Compound  Space group  Theory  Mean separation ⟨d⟩ between lutetium and its 7 closest neighbors [Å]
LuYO3  P2/m  DFT-PBEsol  2.329
Lu2Y2N3F3  Pm  DFT-PBE  2.321